GGA-PBEsol predicts that Sr2TiSnO6 [Fm-3m] has a unit-cell edge length a of 7.961 Å, a crystal density of 5.764 g cm⁻³ and a mean nearest-neighbour distance of 2.126 Å. r²SCAN predicts that AgInPb2 [P-6m2] has a computed band gap of 0.00 eV. LDA predicts that B2NP [P3m1] (+1% uniaxial strain along [1-100]) has a cell volume per atom of 8.6 Å³ per atom. HSE06@PBE predicts that a 2D sheet of boron nitride has an ionisation energy of 6.62 eV.